| compound | symmetry | case | theory | remark | result |
|---|---|---|---|---|---|
| MnFe3PtNi3 | Imm2 | (100) surface, 8.9 Å film | DFT-PBEsol | - | density of states within about 0.2 eV of the Fermi level 1.041 states/eV per atom; spin polarisation near the Fermi level -35.21 %; largest spin moment on one atom 3.868 μB |
| Mg3Zn2Sn intermetallic | P4/mmm | (110) face, 4.7 Å thick | DFT (LDA) | doubtful | density of states within about 0.2 eV of the Fermi level 0.284 states/eV per atom |
| NbW3Mo6 intermetallic | P21/m | (010) face, 8.9 Å thick | DFT-HSE06 | - | density of states within about 0.2 eV of the Fermi level 0.587 states/eV per atom |
| Ge3 Si3 Ta2 Ti1 | C2 | - | DFT-PBEsol | - | density of states within about 0.2 eV of the Fermi level 0.250 states/eV per atom |
| Au4Al intermetallic | I4/m | (110) face, 10.2 Å thick | DFT-HSE06 | doubtful | density of states within about 0.2 eV of the Fermi level 0.257 states/eV per atom |
| Mg2ScSn3 intermetallic | Cmmm | - | DFT (LDA) | - | density of states within about 0.2 eV of the Fermi level 0.447 states/eV per atom |
| ScNb2B6 (scandium niobium boride) | P6/mmm | (10-10) face, 9.3 Å thick | DFT-r2SCAN | - | density of states within about 0.2 eV of the Fermi level 0.311 states/eV per atom |
| NbAu2Ag intermetallic | P4/mmm | (110) face, 6.1 Å thick | DFT-PBEsol | - | density of states within about 0.2 eV of the Fermi level 0.670 states/eV per atom |